According to r²SCAN, MgZn2O3 (Imm2) has a calculated density of 4.76 g cm⁻³, a ΔE vs. competing phases of 47 meV atom⁻¹ and an atomization energy per atom of 4.23 eV/atom.
According to r²SCAN, Co1 Si1 Sn1 (F-43m) has a bulk modulus B0 of 139 GPa.
At the HSE level, Al1 Cu1 Mg2 Se4 (Pmn2_1) shows a calculated direct band gap of 2.79 eV.
According to HSE06+TS, Bi2 Pb3 Se6 (R-3m) (scheme: MBD-FI, parts: layers) has an exfoliation energy per unit area (HSE06+TS-vdW) of 15.4 meV Å⁻².
At the isotropic Eliashberg theory in r²SCAN level, C1 Ca1 Ru2 Si1 (Cmcm) shows a superconducting critical temperature Tc from the isotropic Eliashberg equations of 8.0 K.
According to r²SCAN, Li1 Mn1 N2 (I-42d) has a calculated density of 3.50 g cm⁻³, a ΔE vs. competing phases of 141 meV atom⁻¹, an atomization energy per atom of 4.00 eV/atom and a DOS at the Fermi level of 0.17 per eV per atom.
At the r²SCAN+rVV10 level, La4SiO2 (R-3m) shows a formation energy from the elements of -1.81 eV/atom.
According to r²SCAN, Mg2CdSeS2 (Cmc21) has a bulk modulus B0 of 56 GPa.